Simulation summary

With optB88-vdW//rev-vdW-DF2, we obtain for the reaction CH3N(CH)CH2* + O* → CH3N(CH)CH* + OH* on the Mo(110) surface (remark: not checked against measurements) a ΔE of reaction with adsorbates at infinite separation of 0.77 eV.

Calculations on a Ga atom (bonded to 4 O at 1.82 to 1.95 Å) in low-density amorphous InGaZnO4 (5.24 g/cm³) (quenched structure 3, no defects) with LAK on r²SCAN geometries (remark: such values missed their lab check; a learned potential made the glass; the sign means little, as η is near 1) yield a ⁷¹Ga quadrupole coupling C_Q (eQV_zz/h) of -18.4 MHz.

With r²SCAN+rVV10, we obtain for bis(cyclopentadienyl)cobalt adsorbed on a full inhibitor layer of acetic acid (bound by AcOH + OH* → C2H3O2* + H2O; 3.4 per nm²), less one molecule per cell, on a-SiO2 with an OH site density of 4.1 sites/nm² (lateral cell area: 1.45 nm²) (remark: not checked against measurements; one patch of a glass that a learned potential made; the slab has a lower form) an adsorption energy of the intact molecule, negative when bound of -0.61 eV.

Calculations on the decomposition of surface-bound CHNH to surface-bound CNH and hydrogen adatom on Ru(10-11) with harmonic transition-state theory on rev-vdW-DF2 (remark: this method missed its lab check on barriers) yield a log10 of the rate constant of the forward reaction in s⁻¹ at 200 °C of 7.0, a log10 of the rate constant of the forward reaction in s⁻¹ at 300 °C of 8.2, a log10 of the rate constant of the forward reaction in s⁻¹ at 400 °C of 9.0 and a log10 of the reverse reaction rate per site in s⁻¹ at unit coverages and 300 °C of 5.9.